First-principles data

compound  system  functional  remark  mean bond length of Sb [Å]  effective coordination number of Sb  mean bond length of Ti [Å]  effective coordination number of Ti  mean bond length of Zn [Å]  effective coordination number of Zn
anatase-phase TiO2 in which 1 Zn and 2 Sb replace Ti atoms in a cell of 16 formula units  stress-free C2 structure, lowest-energy arrangement identified  r²SCAN+rVV10  not checked against measurements  1.964  6  1.947  5.9  2.060  5.8